DFT results

Within PBE+D3(BJ), ordered MoS₀.₇₅Se₀.₇₅Te₀.₅ (P3m1, trigonal) ((0001) biaxial strain, ε_∥ = +2.4%, ε_⊥ = 0) is found to have an average nearest-neighbour interatomic distance of 2.527 Å, a minimum first-shell distance around S of 2.443 Å and a d_max from S to its first coordination shell of 2.454 Å.
Within PBEsol, CdZn3O4 (Cm) (on the lattice of MgZn3O4) is found to have an average nearest-neighbour interatomic distance of 1.946 Å and an average of the 4 shortest interatomic distances from the Cd site of 2.111 Å.
TiSiO4 (Pmma) (on the lattice of SnSiO4) was studied in r2SCAN, where its average nearest-neighbour interatomic distance equals 1.720 Å and its average of the 4 shortest interatomic distances from the Ti site equals 1.851 Å.
ordered ReSe₁.₅Te₀.₅ (P3m1, trigonal) (constrained to the W₂Se₃Te lattice) was studied in PBE+D3(BJ), where its average nearest-neighbour interatomic distance equals 2.555 Å and its average of the 6 shortest interatomic distances from the Re site equals 2.577 Å.
3R-niobium disulfide (shear strain of +1.5% between the [0001] and [11-20] directions) was studied in PBE+D3(BJ), where its average nearest-neighbour interatomic distance equals 2.463 Å, its minimum first-shell distance around Nb equals 2.461 Å and its d_max from Nb to its first coordination shell equals 2.470 Å.
Ga₆NP₃Sb₂ (P3m1, trigonal) (constrained to the Al₆NP₃Sb₂ lattice) was studied in r2SCAN, where its average nearest-neighbour interatomic distance equals 2.325 Å and its mean radius of the first coordination shell around the gallium site equals 2.416 Å.
YSc2In2N5 (R3m) (+2.4% biaxial strain in the (0001) plane, other dimensions held) was studied in LDA, where its average nearest-neighbour interatomic distance equals 2.312 Å, its minimum first-shell distance around In equals 2.331 Å and its d_max from In to its first coordination shell equals 2.358 Å.
Within PBE, Fe7Co6Ni (P2/m) (+1% biaxial strain in the (001) plane, other dimensions held) is found to have an average nearest-neighbour interatomic distance of 2.470 Å, a minimum first-shell distance around Co of 2.465 Å and a d_max from Co to its first coordination shell of 2.495 Å.
Within PBEsol, a sheet of ordered Sn₀.₅Ge₀.₅O₂ (uniaxially strained by +1.6% along a shortest lattice vector, transverse dimensions unchanged) is found to have an average nearest-neighbour interatomic distance of 1.967 Å, a separation of the outermost nuclei along the surface normal of 1.970 Å, a minimum first-shell distance around Sn of 2.076 Å and a d_max from Sn to its first coordination shell of 2.083 Å.
Within PBEsol, ordered In₀.₅Al₀.₅N (P3m1, trigonal) ([0001] axis strained by -4.5%, remaining dimensions unchanged) is found to have an average nearest-neighbour interatomic distance of 1.922 Å, a minimum first-shell distance around N of 1.831 Å and a d_max from N to its first coordination shell of 2.127 Å.
Within PBE, a sheet of VSe2 is found to have an average nearest-neighbour interatomic distance of 2.505 Å, a separation of the outermost nuclei along the surface normal of 3.200 Å, an a-axis lattice constant of 3.338 Å and an average of the 3 shortest interatomic distances from the Se site of 2.505 Å.
Within PBEsol, AlBNSb (Pmm2, orthorhombic) (constrained to the AlBNAs lattice) is found to have an average nearest-neighbour interatomic distance of 1.811 Å and an average of the 2 shortest interatomic distances from the Sb site of 2.275 Å.
Within PBE, a sheet of Ga2SSeTe (on the lattice of Sb2SSeTe) is found to have an average nearest-neighbour interatomic distance of 2.691 Å, a separation of the outermost nuclei along the surface normal of 6.047 Å and a mean radius of the first coordination shell around the gallium site of 2.756 Å.
A sheet of Bi2Sb2Te3Se3 (+1.6% biaxial strain in its plane) was studied in PBE, where its average nearest-neighbour interatomic distance equals 2.907 Å, its separation of the outermost nuclei along the surface normal equals 7.553 Å, its minimum first-shell distance around Sb equals 2.693 Å and its d_max from Sb to its first coordination shell equals 3.424 Å.
Within PBE, CdMnS₂ (Cm, monoclinic) ([100] axis strained by +2.4%, remaining dimensions unchanged) is found to have an average nearest-neighbour interatomic distance of 2.456 Å, a minimum first-shell distance around Cd of 2.554 Å and a d_max from Cd to its first coordination shell of 2.584 Å.
Within PBEsol, Li₄NbAg₃O₈ (C2/m, monoclinic) (constrained to the Li₄NbCu₃O₈ lattice) is found to have an average nearest-neighbour interatomic distance of 2.003 Å and a mean radius of the first coordination shell around the silver site of 2.148 Å.